Calculated properties

Formula & Symmetry & Case & Theory & Result \\
\hline
tetragonal strontium hafnate & - & vanadium-on-hafnium substitution, 1 in every 8 substituted & GGA-PBE & cell parameter a 5.749 Å; lattice parameter c 8.299 Å; mean dopant-site bond length (CN = 6) 1.987 Å; relative change in volume per atom -1.949 % \\
V$_2$CP MAX phase & - & chromium-on-vanadium substitution, dopant: Cr, 25% & GGA-PBEsol & cell parameter a 3.018 Å; lattice parameter c 10.76 Å; mean dopant-site bond length (CN = 3) 1.992 Å; relative change in volume per atom -1.480 % \\
GaMn & - & (110) film, t$_{film}$ ≈ 9 Å, surface ∥ parent {100}_cubic & DFT-LDA & cell parameter a 3.490 Å; b-axis lattice constant 3.745 Å; nearest-neighbor distance averaged over all atoms 2.530 Å; out-of-plane distance between the outermost atoms 7.720 Å \\
Sn$_3$TiS$_8$ & R$\bar{3}$m & - & GGA-PBEsol & cell parameter a 7.323 Å; lattice parameter c 17.22 Å \\